DFT results

r²SCAN gives VPdPtAu [P4mm, tetragonal] a bulk modulus K of 178 GPa.

r²SCAN predicts that Mg2Pd4Ga3 [C2/m, monoclinic] has a C44 of 30.7 GPa, a C55 of 26.4 GPa, a C66 of 39.0 GPa, a C15 of -1.6 GPa, a C25 of 21.1 GPa and a C35 of 21.1 GPa.

r²SCAN gives MgRuPtSn [Pmmm, orthorhombic] a Fermi-level DOS including spin-orbit effects of 0.33 per eV per atom.

r²SCAN predicts that Pd5TlSb [P4/mmm, tetragonal] has an interband contribution to ε_2 at 3 eV of 9.5 and an interband contribution to ε_2 at 5 eV of 5.1.

r2SCAN+rVV10 predicts that C7H5Cl2NO [Cc, monoclinic] has an electron band mass of 5.60 m₀.

r²SCAN predicts that MgHf2Ir2 [P4/mbm, tetragonal] has an absorption cross section per particle volume (C_abs/V) for a small sphere immersed in water, 400 to 700 nm of 13 μm²/μm³ and an absorption cross section per particle volume (C_abs/V) for a small sphere immersed in water, 700 to 1350 nm of 7.9 μm²/μm³.

r²SCAN predicts that ZrAg2Au [I-4m2] has a Fermi-level DOS including spin-orbit effects of 0.60 per eV per atom.

r²SCAN gives Mg2Pt4CuSi3 [P-4m2, tetragonal] a V/N of 16.2 Å^3/atom.

r²SCAN predicts that Mn6Fe7 [R-3m] has a C11 of 252 GPa, a C12 of 66.8 GPa, a C13 of 40.0 GPa, a C33 of 258 GPa, a C44 of 64.8 GPa and a C14 of 6.7 GPa.

r²SCAN predicts that NdCuSe2 [P21/c, monoclinic] has a Nd 5d electron count per atom (filled states) of 1.9, a Cu 3d electron count per atom (filled states) of 9.8, an occupied Cu 3d band center relative to the valence band maximum of -2.10 eV, a Se 4p electron count per atom (filled states) of 4.7 and an occupied Se 4p band center relative to the valence band maximum of -3.03 eV.

r2SCAN+U predicts that FeTe3O7Br [P21/c] has an electron effective mass along c of 23 m₀.

r²SCAN gives Fe3PdP2 [Pmc21, orthorhombic] a C11 of 301 GPa, a C12 of 121 GPa, a C13 of 116 GPa, a C22 of 334 GPa, a C23 of 133 GPa and a C33 of 267 GPa.

r2SCAN+SOC gives Cs2KBi [P63/mmc, hexagonal] a spin splitting of the valence band of 0.00 meV, a valence-band spin-splitting coefficient α of 0.00 eV Å, a conduction-band spin splitting of 0.00 meV and a k-linear conduction-band spin-splitting coefficient of 0.00 eV Å.

r²SCAN predicts that MgZn3Se4 [I-42m] has a shear modulus G of 25.7 GPa, a modulus of elasticity of 67.5 GPa, a negative ratio of transverse to axial strain of 0.31, a volumetric mass density of 4.72 g/cc, an inverse volume compressibility of 60.8 GPa and an A^U of 0.85.

HSE gives Gd3YO6 [Cmc21, orthorhombic] a calculated band gap of 5.31 eV.

r2SCAN+rVV10 shifted to the HSE06 gap predicts that Ba2LaPaS6 [P21/c, monoclinic] has a refractive index extrapolated to infinite wavelength of 2.33, an optical dielectric constant of 5.44, a n at 589 nm of 2.47, a long-wavelength refractive-index anisotropy of 0.018, a refractive-index anisotropy at 589 nm of 0.023 and an Abbe's number of 12.